Simulation summary

Formula  Space group  Theory  Result  experimental value
NbCu2O3  P6/mmm, No. 191  r2SCAN  ρ_calc 5.57 g/cm³; energy above the convex hull of competing phases 231 meV per atom; cohesive energy Ec 5.37 eV/atom; N(EF) 0.29 per eV per atom  -
VCd2Cs3Se6  C2/c, No. 15  r2SCAN  ρ_calc 4.35 g/cm³; energy above the convex hull of competing phases 60 meV per atom; cohesive energy Ec 3.08 eV/atom  -
WTaO4  I41md, No. 109  r2SCAN  ρ_calc 10.38 g/cm³; energy above the convex hull of competing phases 154 meV per atom; cohesive energy Ec 6.99 eV/atom; N(EF) 0.27 per eV per atom  -
MnLi2S2  I4/mmm, No. 139  r2SCAN+rVV10  ρ_calc 1.75 g/cm³; energy above the convex hull of competing phases 348 meV per atom; cohesive energy Ec 3.57 eV/atom  -
L10 NiCo  -  r2SCAN  ρ_calc 9.19 g/cm³; energy above the convex hull of competing phases 12 meV per atom; cohesive energy Ec 4.70 eV/atom; N(EF) 0.62 per eV per atom  -
InRuCa3P4  P-4m2, No. 115  r2SCAN  ρ_calc 3.81 g/cm³; energy above the convex hull of competing phases 149 meV per atom; cohesive energy Ec 4.09 eV/atom; N(EF) 0.22 per eV per atom  -
FeOCl  Pca21  r2SCAN+U+rVV10  ρ_calc 2.96 g/cm³  FeOCl (Pmmn): density = 3.606 g/cm³ (single crystal, X-ray density)
AsSeS  C2/m, No. 12  optB86b-vdW  ρ_calc 4.59 g/cm³; energy above the convex hull of competing phases 78 meV per atom  -